η-Hf3N2 (R-3m), dilute Cu solute / r²SCAN / E$_{sol}$(Cu): 2.19 eV / enthalpy of solution of Cu at saturation: 2.67 eV / relaxation volume of the Cu solute: 11.3 Å^3 / excess of the dissolution enthalpy at saturation over its element-referenced value: 0.48 eV